DFT results

crystal; system; functional; remark; result
adsorbate-free Ru(0001); "surface Ru atom (bonded to 9 Ru, and to C of the adsorbate; 0.1 Å above the adsorbate-free surface's top heavy atom) beside intact adsorbed CO, surface coverage 0.99 nm⁻²"; r2SCAN ΔSCF on r2SCAN+rVV10 geometries; -; "core-level Ru 3d5/2 binding energy (from the Fermi level, calibrated to one measured line) 279.91 eV; core-level Ru 3d5/2 binding-energy shift (relative to the substrate's own line) -0.09 eV; initial-state part of the Ru 3d5/2 shift (relative to the substrate's own line) -0.24 eV; final-state (screening) part of the Ru 3d5/2 shift (relative to the substrate's own line) 0.15 eV"
bare RuAl(110) surface; "surface Ru atom (bonded to 6 Al and 4 Ru, and to Cl of the adsorbate; 0.1 Å above the adsorbate-free surface's top heavy atom; one of 2 alike) beside reacted AlMe2Cl (split into C2H6Al (on Ru) and Cl (on Al and Ru)), surface coverage 1.00 nm⁻²"; r2SCAN ΔSCF on r2SCAN+rVV10 geometries; "its lab check passed, but had no case like this; its calibration, in a metal, may not carry over; other products may be lower"; core-level Ru 3d5/2 binding energy (from the Fermi level, calibrated to one measured line) 278.61 eV